Simulation summary

According to optB88-vdW//rev-vdW-DF2, the surface reaction CH3CHCHCH2_ads → CH2CHCHCH2_ads + H_ads on single-crystal Ru(0001) (remark: not checked against measurements) has a reaction energy with each species adsorbed separately of -0.29 eV.

At the RPBE//rev-vdW-DF2 level, CHNH(ads) → CH(ads) + NH(ads) on Mo(111) (remark: not checked against measurements) shows a reaction energy with each species adsorbed separately of -0.79 eV.